{"formula": "Mg2Sc2Pd intermetallic", "sg": "I4/mmm", "case": "neutral magnesium on the palladium site, 25-site supercell", "xc": "DFT (r2SCAN)", "average outward movement of the atoms coordinating the defect site [Å]": 0.119, "maximum host-atom displacement Δr_max [Å]": 0.205}
{"formula": "potassium platinum antimonide K2PtSb2", "sg": "Cmcm", "case": "(100) surface plane, 6.9 Å thick film", "xc": "DFT (PBEsol)", "E_vac − E_CBM [eV]": 1.9}
{"formula": "Sr2YSbO6", "sg": "R-3", "case": "(11-20) surface, 11.7 Å film", "xc": "DFT (PBEsol)", "valence band maximum below the vacuum level [eV]": 5.7}
{"formula": "magnesium bismuth fluoride MgBi2F12", "sg": "P-1", "case": "sheet, 2-layer slab", "xc": "DFT (LDA)", "E_vac − E_CBM [eV]": 7.9}